First-principles data

crystal, functional, remark, diffusion barrier of the Co_CuV_Cu pair along [001] [eV], diffusion barrier of the Co_CuV_Cu pair along [1-40] [eV], "Co interstitial/interstitialcy migration energy, [001] direction [eV]"
Co diffusion along the Σ17 (410)[001] symmetric tilt grain boundary in fcc Cu, r2SCAN meta-GGA, this method missed its lab check, 0.79, 0.90, 0.28